Computed values

r²SCAN run on amorphous In-Ga-Zn oxide (In:Ga:Zn = 5:1:3), In atom (bonded to 5 O; 3.35 Å from the defect) at an O vacancy holding one H (charge -1; as H on metal; the missing O was bonded to 3 In and 1 Zn; nearest metals In at 1.7 Å, Zn at 2.1 Å, In at 2.5 Å, In at 2.6 Å and In at 3.4 Å) (remark: such values missed their lab check, which had only other elements; a learned potential made the glass; it may ionize in a larger cell; metals trap two of the electrons, and in HSE06 such forms are almost never as stable as charge +1) finished: quadrupole coupling constant C_Q of ¹¹⁵In = -129 MHz, quadrupole asymmetry parameter η = 0.67
HSE06 on r2SCAN geometries run on amorphous InGaZnO₄ (a-InGaZnO₄), In atom (bonded to 6 O; 3.71 Å from the defect) at an O vacancy holding one H (charge +1; as H on metal; the missing O was bonded to 3 In and 1 Ga; nearest metals Ga at 1.9 Å, In at 2.2 Å, In at 2.4 Å, In at 2.6 Å and Ga at 3.6 Å) (remark: such values missed their lab check, which had only other elements; a learned potential made the glass) finished: quadrupole coupling constant C_Q of ¹¹⁵In = 175 MHz